DFT results

NaBaAgVSe₄ [I4̄, no. 82] by r²SCAN → lowest zone-centre optic mode frequency (negative when imaginary) 20.66 cm^-1